Simulation summary

optB88-vdW predicts that ZrMoN2 in Pnnm (remark: doubtful: it includes the strain energy of another functional's geometry) has an energy relative to the P-3m1 ordering with 25% unlike pairs of -63.45 meV atom⁻¹.
r2SCAN meta-GGA gives Pt2SSe3 in P3m1 (remark: doubtful: it includes the strain energy of another functional's geometry) an energy relative to the P-3m1 ordering with 25% unlike pairs of -1.403 meV atom⁻¹.